First-principles data

## Ti₂MoRu (space group Fm-3m)
DFT-LDA results
second-order elastic constant C44: 60.96 GPa
Poisson's ratio ν_H in the Hill approximation: 0.344
polycrystalline P-wave velocity: 6.195 km/s
v_t (polycrystal): 3.022 km/s
Debye temperature (elastic): 416.9 K

## CsKRb₂Mg₄As₄ (space group I4mm)
PET-OMat-S (machine-learned potential) results
second-order elastic constant C44: 11.99 GPa
Poisson's ratio ν_H in the Hill approximation: 0.208
polycrystalline P-wave velocity: 3.473 km/s
v_t (polycrystal): 2.108 km/s
Debye temperature (elastic): 223.5 K

## ZrCuGa₅ (space group P4/mmm)
PET-OMat-S (machine-learned potential) results
second-order elastic constant C44: 32.76 GPa
Poisson's ratio ν_H in the Hill approximation: 0.339
polycrystalline P-wave velocity: 4.291 km/s
v_t (polycrystal): 2.116 km/s
Debye temperature (elastic): 273.8 K

## InGa₂B₂As₅ (space group R3m)
PET-OMAD-S (machine-learned potential) results
second-order elastic constant C44: 39.85 GPa
Poisson's ratio ν_H in the Hill approximation: 0.270
empirical Vickers hardness estimate: 6.244 GPa
polycrystalline P-wave velocity: 4.915 km/s
v_t (polycrystal): 2.759 km/s
Debye temperature (elastic): 337.4 K